Ti₃Sc₃C₄ (space group C2/m, monoclinic) by r²SCAN => volume 14 Å³/atom
Tc₂SmGe₂ (space group I4/mmm, tetragonal) by r²SCAN => volume 18 Å³/atom
V9SiO25 (space group P-1) by r2SCAN+U => volume 13 Å³/atom
LiGeTa₂O₆ (space group R3m, rhombohedral) by r²SCAN => volume 13 Å³/atom